Computed values

CrK2As2O8 (Pba2); PBE+U; calculated gap between filled and empty bands at the mesh's k-points, which can be wider than the band gap (0 if under 0.1 eV): 1.01 eV